At the hybrid DFT (HSE06) level, Li2InGaSe4 [I-4] shows a conduction-band effective mass of 0.25 m_e.
According to DFT (PBEsol), BaMg2P2O8 [R-3] has a conduction-band effective mass of 0.43 m_e.
At the HSE06+D3(BJ) level, Ga4TeSeS2 [R3m] (remark: doubtful) shows a conduction-band effective mass of 0.35 m_e.
At the mBEEF level, Na3BiS4 [I-42m] shows a conduction-band effective mass of 0.82 m_e.
According to DFT (PBEsol), KNaHOCl [Pm] has a conduction-band effective mass of 0.44 m_e.
According to DFT (PBEsol), Na2Mg2Si2O7 [P-31m] has a conduction-band effective mass of 0.42 m_e.
At the vdW-DF-C09 level, LaBN2 [R-3m] shows a conduction-band effective mass of 0.46 m_e.
At the DFT (PBEsol) level, BiInF6 [R-3] (remark: doubtful) shows a conduction-band effective mass of 0.64 m_e.
At the BLYP level, K2GaH5 [P4/mmm] shows a conduction-band effective mass of 0.42 m_e.
At the DFT (PBEsol) level, Cu2ZrS3 [C2/m] shows a conduction-band effective mass of 0.79 m_e.
According to DFT (r2SCAN), Zn5Tl2S8 [I-4m2] has a conduction-band effective mass of 0.16 m_e.
At the DFT (r2SCAN) level, ZrGeO4 [Cmmm] shows a conduction-band effective mass of 0.40 m_e.